DFT results

Compound & Space group & Case & Method & Energy relative to the unstrained structure [meV atom⁻¹] & avg. in-plane stress (+ = tension) [GPa] \\
\hline
ordered Ga$_{0.5}$Al$_{0.5}$Sb & R3m & +1.5% biaxial strain in the (0001) plane & PBE+D3 & 4.545 & 1.598 \\